Within AM05, rhombohedral InBN2 in R3m, No. 160 (under 10 GPa) is found to have an effective mass of electrons of 0.19 mₑ.
trigonal WMoS2Se2 in P3m1, No. 156 (under biaxial strain of +1% in the (0001) plane) was studied in GLLB-SC (remark: doubtful: the k-points may have missed a band edge, or a crossing of bands), where its effective mass of electrons equals 0.57 mₑ.
CuAlNBr in I212121 was studied in DFT (PBEsol) (remark: doubtful: the gap is so narrow that the bands may be inverted), where its effective mass of electrons equals 0.27 mₑ.
Within vdW-DF2, MnTe in Cmc21 (+1.5% uniaxial strain along [010]) (remark: doubtful: the k-points may have missed a band edge, or a crossing of bands) is found to have an effective mass of electrons of 2.00 mₑ.